At the PET-OMat-S+D3(BJ) (machine-learned potential) level, trigonal Al1 B2 P2 Sb1 (P3m1) shows a lowest zone-centre optic mode frequency (negative when imaginary) of 93.13 cm-1.

At the r²SCAN level, wurtzite gallium(III) antimonide (-1.2% [11-20] uniaxial strain) shows a lowest zone-centre optic mode frequency (negative when imaginary) of 42.63 cm-1.